Computed values

formula & symmetry & case & functional & remark & result \\
\hline
YScIn2N4 & Cm & +2% biaxial strain in the (100) plane & GW (G0W0 from PBE) & - & calculated minimum direct energy gap 1.527 eV \\
Na$_{6}$S$_{5}$O & P31m & biaxially strained by -1.5% in the (0001) plane, cell otherwise fixed & PBEsol & doubtful & static dielectric constant 7.9 \\